Calculated properties

4H-CSi, Ca_Si defect, 4H polytype, charge 0, spin 1, on the quasi-cubic site of Si, about Cs symmetry, nucleus: C with 4 Si at 1.87 to 1.90 Å, 2.76 Å from the atom with the most spin, mean of 2 alike by r2SCAN on HSE06 geometries (remark: in a test radical the isotropic part was over 25% off the all-electron value) -> isotropic ¹³C hyperfine coupling a 10.0 MHz, axial ¹³C hyperfine coupling b (A∥ = a + 2b) 3.57 MHz
C [Fd-3m], Mg on C's site next to O on C's site, charge -1, spin 1/2, about Cs symmetry, nucleus: C with 4 C at 1.53 to 1.55 Å, 2.32 Å from the atom with the most spin, mean of 2 alike by PBEsol on HSE06 geometries -> isotropic ¹³C hyperfine coupling a 38.3 MHz, axial ¹³C hyperfine coupling b (A∥ = a + 2b) 4.63 MHz, net spin on the atom (in its Voronoi cell) 0.040 electrons